First-principles data

crystal; space group; system; method; remark; result
HfSiO4; I41/amd; vacancy of Hf, charge -1, spin 1/2, about C1 symmetry, nucleus: Si with 4 O at 1.61 to 1.69 Å, 1.69 Å from the atom with the most spin; PBEsol on HSE06 geometries; "this charge is never the stable one; the isotropic part lacks core polarization"; "isotropic ²⁹Si hyperfine coupling a 27.0 MHz; axial ²⁹Si hyperfine coupling b (A∥ = a + 2b) -0.69 MHz"
vacant O site near the boundary between non-crystalline HfO2 and non-crystalline InGaZnO4; -; d = 0.7 Å from interface 2 into a-HfO2, first shell 2 Hf / 1 Zn; DFT-HSE06; one site in one model; "net spin moment (charge state +2) 0.00 μB; shortest distance across the vacancy, Zn-Hf (charge state +2) 3.64 Å"
amorphous In-Ga-Zn oxide (In:Ga:Zn = 2:3:1); -; "Ga atom (neighbours O at 1.84, 1.84, 1.86 and 1.87 Å; nearest metal Ga at 2.91 Å; 2.25 Å from the defect) at an O vacancy (charge +2; the missing O was bonded to 1 In and 2 Ga; nearest metals Ga at 2.2 Å, In at 2.3 Å, Ga at 2.4 Å, Ga at 3.4 Å and Zn at 3.5 Å)"; r2SCAN ΔSCF; "not checked against measurements; a learned potential made the glass; without the cell's charged background, about 0.2 eV higher per unit of positive charge"; core-level Ga 2p binding-energy shift (relative to its element's mean in the defect-free film) 0.34 eV
clean W(110) surface; -; "reaction Mo(C6H6)2 → Mo(C6H6)* + C6H6* at a full inhibitor layer of butanethiol (bound by BuSH → C4H9* + S* + ½ H2; 2.7 per nm²), in-plane cell area 1.48 nm²"; optB88-vdW//r2SCAN+rVV10; "not checked against measurements; a spectator ligand has slipped on or left its metal; a structure isn't fully relaxed; the inhibitors move aside, over an unknown barrier"; reaction energy (from the separated reactants to the adsorbed products) -1.52 eV